| Formula | Space group | Case | Method | Remark | Result |
|---|---|---|---|---|---|
| NbSiC2 | R3m | neutral vacant C site (VC) (next to 1 Nb and 3 Si), 28-atom supercell | LAK | - | mean density of states in a window of roughly ±0.4 eV centred on EF 0.358 states/eV per atom |
| NbSnTe4 | P2/m | Bi at the Sn position (BiSn), 1 out of 4 | LDA | - | mean density of states in a window of roughly ±0.4 eV centred on EF 0.513 states/eV per atom |
| ThAu | Cmcm | - | LDA | - | mean density of states in a window of roughly ±0.4 eV centred on EF 1.051 states/eV per atom |
| Sn2Ge2S4TeSe3 | - | sheet | PBE | - | mean density of states in a window of roughly ±0.4 eV centred on EF 0.167 states/eV per atom; mixing energy relative to isostructural SnGeS2Se2 and SnGeS2Te2 sheets -2.136 meV per atom |
| LaIr2 | Fd-3m | - | SCAN | doubtful: the average over energy may be far from the value at the Fermi level itself, and can even change the other way | mean density of states in a window of roughly ±0.4 eV centred on EF 0.681 states/eV per atom |
| PtNiCu6 | P4/mmm | Ga at the Ni position (GaNi), 1 out of 4 | LDA | - | mean density of states in a window of roughly ±0.4 eV centred on EF 0.385 states/eV per atom |
| anti-rutile Ti2N | - | neutral N self-interstitial (N_i), 24-atom supercell | PBE | - | mean density of states in a window of roughly ±0.4 eV centred on EF 0.482 states/eV per atom |
| WSiC2 | P63mc | - | rSCAN | - | mean density of states in a window of roughly ±0.4 eV centred on EF 0.365 states/eV per atom |
| Ta2W3CN4 | P-6m2 | P at the C position (PC), 1 out of 4 | PBE | - | mean density of states in a window of roughly ±0.4 eV centred on EF 0.363 states/eV per atom |
| Ni2In3 | P-3m1 | - | PBE | - | mean density of states in a window of roughly ±0.4 eV centred on EF 0.343 states/eV per atom |
| C54 TiSi2 | Fddd | W at the Ti position (WTi), 1 out of 12 | PBE | - | mean density of states in a window of roughly ±0.4 eV centred on EF 0.327 states/eV per atom |
| ordered TaW0.5Mo0.5C2 | Amm2 | - | revTPSS | - | mean density of states in a window of roughly ±0.4 eV centred on EF 0.534 states/eV per atom |
| Cu2MnGaTe4 | I-4 | Ge substituting for Ga, 1 in 4 | PBE | - | mean density of states in a window of roughly ±0.4 eV centred on EF 0.291 states/eV per atom; near-EF spin polarization 61.45 %; total spin magnetic moment of the cell 16.92 μB; largest single-site spin moment (m_max) 3.867 μB |
| Mg | R-3m | - | LAK | - | mean density of states in a window of roughly ±0.4 eV centred on EF 0.376 states/eV per atom |
| Ge5C | P-1 | neutral Ge vacancy (site 2 of 5), 24-atom cell | PBE+rVV10L | - | mean density of states in a window of roughly ±0.4 eV centred on EF 0.232 states/eV per atom |
| Hf2Zr2TiN5 | C2/m | neutral Hf vacancy, 30-atom cell | TPSS | - | mean density of states in a window of roughly ±0.4 eV centred on EF 0.263 states/eV per atom |
| TiCuAl4 | I-4m2 | neutral Ti vacancy, 24-atom cell | PBEsol | - | mean density of states in a window of roughly ±0.4 eV centred on EF 0.412 states/eV per atom |
| TiTaSi4 | F222 | Zr substituting for Ta, 25% Zr | PBEsol | - | mean density of states in a window of roughly ±0.4 eV centred on EF 0.264 states/eV per atom |
| SnSiGe2 | P63mc | under +0.8% of biaxial strain in the (0001) plane (on the ordered crystal's own axes) | rev-vdW-DF2 | - | mean density of states in a window of roughly ±0.4 eV centred on EF 0.084 states/eV per atom |
| BaCu2PAs | I4mm | Sb at the As position (SbAs), 1 out of 5 | PBEsol | - | mean density of states in a window of roughly ±0.4 eV centred on EF 0.450 states/eV per atom |
| Chevrel-phase Mo6InSe8 | - | S at the Se position (SSe) (3-fold site), 1 out of 16 | GFN1-xTB (tight binding) | - | mean density of states in a window of roughly ±0.4 eV centred on EF 0.745 states/eV per atom |
| SnSi2CGe2 | P1 | - | PBEsol | - | mean density of states in a window of roughly ±0.4 eV centred on EF 0.187 states/eV per atom |
| ZrTiSi2 | Pmn21 | under -3% of biaxial strain in the (001) plane (on the ordered crystal's own axes) | PBEsol | - | mean density of states in a window of roughly ±0.4 eV centred on EF 0.365 states/eV per atom |
| Pd5InAs | P4/mmm | neutral Pd on the As site (PdAs), 28-atom supercell | PBE | doubtful | mean density of states in a window of roughly ±0.4 eV centred on EF 0.469 states/eV per atom |